rutile germanium dioxide, Ag_Ge defect, spin magnetic moments of 0 and 1 μB in charge states +1 and 0, respectively, metastable in charge state +1
functional: DFT (r2SCAN)
remark: such energies were too low in their lab check
vertical emission energy for radiative capture of an electron by the defect in charge state +1: 1.48 eV
vertical photoionization energy for hole emission from charge state +1: 1.02 eV

bare β-Ga2O3(010), etch step CH2F2(g) → CH2F (on 1 O) + F (on 2 Ga), with the surface's O-Ga formed (CH2F2 breaking its C-F bond), 1.37 nm² cell
functional: transition-state theory on RPBE//r²SCAN+rVV10
remark: not checked against measurements; the surface is metastable, as it has a lower form
decadic logarithm of the barrier-crossing frequency per vacant site in s⁻¹ from the gas at 1 Torr and 25 °C: -19.9
decadic logarithm of the barrier-crossing frequency per vacant site in s⁻¹ from the gas at 1 Torr and 250 °C: -10.9
decadic logarithm of the barrier-crossing frequency per vacant site in s⁻¹ from the gas at 1 Torr and 600 °C: -5.9